## spinel ZnGa2O4, neutral Zn monovacancy (VZn), Zn-rich
r²SCAN results
ΔEf: 7.44 eV

## forsterite (Mg2SiO4) [Pnma], neutral Si monovacancy (VSi), Si-rich
r²SCAN results
ΔEf: 13.72 eV